First-principles data

Calculations on the Cl<sub>O</sub> defect (3-fold site) in rhombohedral NaNiAsO<sub>4</sub> (space group R-3, No. 148) (site fraction 1/24) with PBEsol yield a net spin moment of the cell of 11 μB and a largest spin moment on one atom of 1.559 μB.

With N12-SX, we obtain for P substituting for N in Li2UN2 (space group P-3m1) (1 in 18) a net spin moment of the cell of 18 μB and a largest spin moment on one atom of 1.839 μB.

With mBEEF, we obtain for the C<sub>i</sub> (q = 0) defect in cubic Sr<sub>3</sub>LaFe<sub>4</sub>O<sub>12</sub> (space group Im-3m, No. 229) (40-atom supercell) (remark: doubtful) a net spin moment of the cell of 33.01 μB.

Calculations on the Fe<sub>Bi</sub> defect in tetragonal MgBi<sub>2</sub>O<sub>6</sub> (space group P4<sub>2</sub>/mnm, No. 136) (site fraction 1/8) with r²SCAN+rVV10 yield a net spin moment of the cell of 3 μB and a largest spin moment on one atom of 2.448 μB.